A (010) slab of cadmium mercury zinc telluride (Cd2Hg3ZnTe6) in Cm (13.5 Å film) was studied in MACE-MPA-0 (machine-learned potential), where its surface energy γ equals 0.10 J m⁻².